[r2SCAN] Zn at the Ru(0001)/bcc Ta(110) coincidence interface, most stable solute site, one solute atom every 0.76 nm², 6:5 match of surface cells, rotated 19.5°, Ta strained 0.2% and -1.8% in-plane (remark: an idealized interface, with no sites tried inside the Ta): shortest Zn-Ru distance from the solute = 2.57 Å, shortest Zn-Ta distance from the solute = 2.67 Å, net Bader charge of the Zn solute = 0.08 e, V_Voronoi of the Zn solute = 14.5 Å^3